When molybdenum in Im-3m, No. 229 (biaxial tension, εxx = εyy, σzz = 0, z ⊥ (110)) is calculated with r²SCAN, the min. phonon freq. (8% biaxial strain, small-supercell q-points, excl. Γ acoustic modes, imaginary if < 0) is 2.47 THz.
We ran r²SCAN on indium phosphide in F-43m, No. 216 (uniaxial tension along [100] superimposed on a constant hydrostatic pressure of 8 GPa, other stress components relaxed, stress and strain relative to the hydrostatic state) (remark: past the first instability in r2SCAN) and found that its lowest vibrational frequency of a small supercell strained 20% in tension (rigid translations removed, imaginary shown as negative) is 1.55 THz and its lowest vibrational frequency of a small supercell strained 30% in tension (rigid translations removed, imaginary shown as negative) is 0.50 THz.
We ran r²SCAN on ruthenium aluminide in Pm-3m, No. 221 (under uniaxial tension along [221], all other stress components relaxed) (remark: run without spin, though a magnetic state lies lower at the highest stress; past the first instability in r2SCAN) and found that its lowest vibrational frequency of a small supercell strained 15% in tension (rigid translations removed, imaginary shown as negative) is -1.57 THz.
When iridium in Fm-3m, No. 225 (sheared along [11-2] on (111) with all other stress components relaxed to a constant 2 GPa hydrostatic tension, stress and strain in excess of their hydrostatic values) is calculated with r²SCAN (remark: past the first instability in r2SCAN), the lowest phonon frequency at 12.2% shear strain (small-supercell wavevectors, translational modes excluded, negative if imaginary) is -1.39 THz.
When cobalt aluminide in Pm-3m, No. 221 (under uniaxial tension along [111], all other stress components relaxed) is calculated with r²SCAN (remark: run without spin, though a magnetic state lies lower at the highest stress), the lowest vibrational frequency of a small supercell strained 20% in tension (rigid translations removed, imaginary shown as negative) is 2.19 THz.
When W in Im-3m (in biaxial tension in (110), equal strains in the plane, free along its normal) is calculated with r²SCAN, the min. phonon freq. (6% biaxial strain, small-supercell q-points, excl. Γ acoustic modes, imaginary if < 0) is 2.69 THz and the min. phonon freq. (8% biaxial strain, small-supercell q-points, excl. Γ acoustic modes, imaginary if < 0) is 2.06 THz.
When alumina in R-3c, No. 167 (corundum structure, under hydrostatic tension) is calculated with r²SCAN (remark: past the first instability in r2SCAN), the minimum phonon frequency over q-points commensurate with a small supercell at an average linear strain of 10% (excluding acoustic modes at Γ, imaginary given as negative) is -2.03 THz.
We ran r²SCAN on Si3N4 in P63/m (β-Si3N4-type structure, in biaxial tension in (10-10), equal strains in the plane, free along its normal) and found that its min. phonon freq. (13% biaxial strain, small-supercell q-points, excl. Γ acoustic modes, imaginary if < 0) is 4.60 THz.
When titanium disilicide in Fddd, No. 70 (C54 crystal, b axis shortest and c longest, stretched parallel to [110], all but the axial stress relaxed) is calculated with r²SCAN, the lowest vibrational frequency of a small supercell strained 12.5% in tension (rigid translations removed, imaginary shown as negative) is 2.44 THz.
When tantalum in Im-3m, No. 229 (biaxial tension, εxx = εyy, σzz = 0, z ⊥ (110)) is calculated with r²SCAN, the min. phonon freq. (4% biaxial strain, small-supercell q-points, excl. Γ acoustic modes, imaginary if < 0) is 0.93 THz and the min. phonon freq. (6% biaxial strain, small-supercell q-points, excl. Γ acoustic modes, imaginary if < 0) is 0.57 THz.
When carbon in Fd-3m, No. 227 (sheared along [11-2] on (111) with all other stress components relaxed to a constant 2 GPa hydrostatic tension, stress and strain in excess of their hydrostatic values) is calculated with r²SCAN, the lowest phonon frequency at 28% shear strain (small-supercell wavevectors, translational modes excluded, negative if imaginary) is 16.02 THz.
We ran r²SCAN on platinum dialuminide in Fm-3m, No. 225 (fluorite lattice, pulled along [100], free to deform laterally and in shear) (remark: past the first instability in r2SCAN) and found that its lowest vibrational frequency of a small supercell strained 10% in tension (rigid translations removed, imaginary shown as negative) is 0.95 THz, its lowest vibrational frequency of a small supercell strained 12.5% in tension (rigid translations removed, imaginary shown as negative) is -0.85 THz, its lowest vibrational frequency of a small supercell strained 20% in tension (rigid translations removed, imaginary shown as negative) is -1.91 THz, its lowest vibrational frequency of a small supercell strained 30% in tension (rigid translations removed, imaginary shown as negative) is -2.16 THz and its lowest vibrational frequency of a small supercell strained 47.5% in tension (rigid translations removed, imaginary shown as negative) is -5.46 THz.
We ran r²SCAN on molybdenum disilicide in I4/mmm, No. 139 (C11b-type structure, uniaxially strained normal to (100), without Poisson contraction) (remark: past the first instability in r2SCAN) and found that its lowest vibrational frequency of a small supercell strained 18% in tension (rigid translations removed, imaginary shown as negative) is -2.01 THz.
When TiN in Fm-3m (under a constant hydrostatic tension of 2 GPa, in shear on (110) along [1-10], other stresses relaxed, stress and strain counted from the hydrostatic state) is calculated with r²SCAN, the lowest phonon frequency at 10.5% shear strain (small-supercell wavevectors, translational modes excluded, negative if imaginary) is 1.75 THz.
When Ge in Fd-3m (under a constant hydrostatic tension of 2 GPa, in tension along [111], other stresses relaxed, stress and strain counted from the hydrostatic state) is calculated with r²SCAN, the lowest vibrational frequency of a small supercell strained 15% in tension (rigid translations removed, imaginary shown as negative) is 2.14 THz.
We ran r²SCAN on aluminum in Fm-3m, No. 225 ([111] compression with full transverse and shear relaxation) (remark: past the first instability in r2SCAN) and found that its lowest phonon frequency at 14% compressive strain (small-supercell wavevectors, translational modes excluded, negative if imaginary) is -0.94 THz.